Simulation summary

| crystal | symmetry | method | volume per atom [Å3/atom] |
|---|---|---|---|
| TlAgHg2Te4 | I-42m | r²SCAN | 35.4 |
| CsCuWS4 | I-4 | r2SCAN+rVV10 | 26.2 |